Simulation summary

With PBE+D3(BJ), we obtain for MoWSe4 (#164) (+1.2% uniaxial strain along [11-20]) a volume of 20 A^3/atom.

With PET-OMat-S (machine-learned potential), we obtain for RuNi (#123) (+3% uniaxial strain along [100]) an E_strain of 6.631 meV atom⁻¹ and a uniaxial stress (tension positive) of 5.477 GPa.

Calculations on cubic perovskite CsCaF3 (Pm-3m) with DFT-PBE (remark: doubtful: it includes the strain energy of another functional's geometry) yield a formation energy of -3.4 eV per atom.

With DFT-PBE, we obtain for PtPdSi (#189) (-1.5% biaxial strain in the (0001) plane, other dimensions held) a N(E) within ~0.2 eV of EF of 0.185 states/eV per atom, an E_strain of 9.864 meV atom⁻¹ and a direction-averaged in-plane stress σip (positive for tension) of -7.494 GPa.